{"formula": "Al₂GaBP₄", "sg": "Pmm2, orthorhombic", "case": "silicon-for-boron substitution (Si_{B}), site fraction 1/4", "xc": "PBEsol+D3", "remark": "doubtful: it includes the strain energy of another functional's geometry", "ΔE_sub [eV]": -0.67}
{"formula": "KSbP₂S₇", "sg": "C2, monoclinic", "case": "neutral antimony-on-sulfur antisite (Sb_{S}) (site 1 of 4), 33 atoms/cell", "xc": "AM05", "total magnetic moment per cell [μ_B]": 1, "largest local magnetic moment (spin contribution) [μ_B]": 0.684}
{"formula": "CdZn5S6", "sg": "P3m1", "case": "neutral S vacancy (site 3 of 6), 36-atom cell", "xc": "PBE", "average outward relaxation of the first-neighbor shell around the defect [Å]": -0.113, "maximum host-atom displacement Δr_max [Å]": 0.801}
{"formula": "LiSb", "sg": "P4/mmm, tetragonal", "case": "neutral antimony interstitial (Sbᵢ), 32 atoms/cell", "xc": "r2SCAN", "mean density of states in a window of roughly ±0.4 eV centred on E_F [states/eV per atom]": 0.308}
{"formula": "BaClBr", "sg": "P4/nmm, tetragonal", "case": "(100)-oriented surface, 4.9 Å slab", "xc": "PBEsol", "EA [eV]": 2.58}
{"formula": "BN", "sg": "P6̄m2, hexagonal", "case": "nanosheet, 2L", "experiment": "BN (cubic, F-43m): electron affinity -0.3 eV", "xc": "LDA", "remark": "doubtful", "EA [eV]": 1.82}
{"formula": "CdS", "sg": "I4̄m2, tetragonal", "case": "neutral lithium in an interstitial position (Liᵢ), -0.5% biaxial (001) strain, 32-atom supercell, S-rich conditions", "xc": "PBE+D3(BJ)", "remark": "doubtful: it includes the strain energy of another functional's geometry", "defect formation energy [eV]": -0.62}
{"formula": "AgLi", "sg": "I4₁/amd, tetragonal", "case": "(001)-oriented surface, 6.0 Å slab", "xc": "PBE+D4", "E_vac − E_F [eV]": 3.29}